Ca2ScZrBi4 (P2/m) by r²SCAN+rVV10 => mean Ca Bader volume 15.2 Å^3, mean Sc Bader volume 12.9 Å^3, mean Zr Bader volume 17.2 Å^3, mean Bi Bader volume 44.5 Å^3
Ca2YSc (P4mm, #99) by DFT (r2SCAN) => mean Ca Bader volume 23.4 Å^3, mean Y Bader volume 44.5 Å^3, mean Sc Bader volume 45.2 Å^3
NbVNi2 (P4/mmm, #123) by DFT (r2SCAN) => mean Nb Bader volume 13.7 Å^3, mean V Bader volume 10.4 Å^3, mean Ni Bader volume 13.5 Å^3
Nb2CuAs (P21/m) by DFT (r2SCAN) => mean Nb Bader volume 15.2 Å^3, mean Cu Bader volume 13.8 Å^3, mean As Bader volume 18.4 Å^3
Ba2CaTe2 (P4/mbm) by r²SCAN+rVV10 => mean Ba Bader volume 30.3 Å^3, mean Ca Bader volume 32.8 Å^3, mean Te Bader volume 48.6 Å^3
MgRhAuIn (P4mm) by DFT (r2SCAN) => mean Mg Bader volume 5.4 Å^3, mean Rh Bader volume 22.0 Å^3, mean Au Bader volume 24.8 Å^3, mean In Bader volume 16.0 Å^3
RhCuGa4 (I41/amd, #141) by DFT (r2SCAN) => mean Rh Bader volume 20.1 Å^3, mean Cu Bader volume 15.1 Å^3, mean Ga Bader volume 15.6 Å^3
rhombohedral LaOF (R-3m) by DFT (r2SCAN) => mean La Bader volume 18.4 Å^3, mean O Bader volume 15.4 Å^3, mean F Bader volume 14.1 Å^3